Calculated properties

## BaSbBr in Fdd2
PW91 results
lowest optical phonon at the zone centre (negative if imaginary): 29.36 cm⁻¹

## C15 CuBe$_{2}$
r2SCAN results
density of states within about 0.4 eV of the Fermi level: 0.177 states/eV per atom

## ZrAs$_{2}$S$_{6}$ in P4$_{2}$/m, #84
PET-OMAD-S (machine-learned potential) results
bulk modulus: 15 GPa

## ordered ZnS$_{0.5}$Se$_{0.5}$ in R3m, #160
PBE results
lattice constant a: 3.948 Å
lattice constant c: 19.36 Å

## HfSiO$_{4}$ (hafnium orthosilicate) in Cmmm, #65, (010) slab, 6.5 Å thick film
revPBE results
ionization potential: 7.19 eV

## Zn$_{3}$MgCd$_{2}$O$_{6}$ in Cm, #8
MACE-MPA-0 (machine-learned potential) results
transverse speed of sound in a polycrystal: 2.358 km/s
elastic Debye temperature: 330.4 K

## MgCd3O4 in Amm2
SCAN results
formation energy: -1.58 eV per atom

## Cd$_{5}$PbSe$_{2}$S$_{3}$Te in Cm, #8
PBEsol results
mean distance from Se to its 3 nearest neighbours: 2.677 Å
mean distance from S to its 3 nearest neighbours: 2.556 Å